Calculated properties

CsAgO2 in Cmcm | GGA-PBEsol (remark: doubtful) | me*: 1.68 mₑ